Simulation summary

Al2Sr (space group P6/mmm) by DFT (LDA) -> volume 24.9 Å³/atom
Al3GaBN5 (space group R3m) by PET-OMAD-S (machine-learned potential) -> shear modulus (Hill average) 96.39 GPa, Young's modulus (Hill average) 250.7 GPa, elastic constant C11 326.5 GPa, elastic constant C12 182.8 GPa, elastic constant C13 93.35 GPa, elastic constant C33 494.9 GPa
tungsten diselenide (WSe2) (space group P-6m2) by HSE06+D3 -> lattice constant a 3.266 Å, lattice constant c 20.29 Å, density 9.085 g/cm³, mean distance to the nearest neighbour 2.515 Å, shortest distance from W to its first shell of neighbours 2.514 Å, longest distance from W to its first shell of neighbours 2.515 Å; vs experimental value: WSe2 (hexagonal, P63/mmc): density 9.2 g/cm³ (298 K)
Sr3MoO6 (space group P21/c) by DFT-r2SCAN -> lattice constant a 5.822 Å, lattice constant b 6.078 Å, lattice constant c 10.17 Å, density 5.111 g/cm³, mean distance to the nearest neighbour 2.092 Å, β of the conventional cell 124.8 °
C4Cl3CoO4Si (space group R3) by HSE06+D3 -> theoretical band gap 5.42 eV
SbAs3Se6 (space group P21/m) by rev-vdW-DF2 -> hole mass (harmonic mean over directions) 0.512 m_e
C16H11IO (space group P1) by r2SCAN+rVV10 -> hole mass (harmonic mean over directions) 2.232 m_e
α-tungsten carbide, biaxial ε∥ = -1.5%, (11-20) plane by HSEsol -> theoretical band gap 0.00 eV; vs experimental value: unstrained WC (P-6m2): band gap 0 eV (a metal, no gap)
VTaHf2S8 (space group P3m1) by DFT-HSE06 (remark: doubtful: it includes the strain energy of another functional's geometry) -> formation energy -1.36 eV/atom
Cu3Ni3Zr2 (space group R32) by EAM (force field) -> elastic constant C11 158.0 GPa, elastic constant C12 118.0 GPa, elastic constant C13 102.0 GPa, elastic constant C33 183.6 GPa, elastic constant C44 38.15 GPa
CdBH5 (space group C2/c) by DD-PBE0 -> theoretical smallest direct gap 4.369 eV
distrontium cuprate (Sr2CuO3) (space group Immm), biaxial ε∥ = +3%, (100) plane by DFT-PBEsol -> density of states within about 0.2 eV of the Fermi level 0.124 states/eV per atom, energy relative to the unstrained cell 19.50 meV/atom, mean in-plane stress, positive in tension 7.197 GPa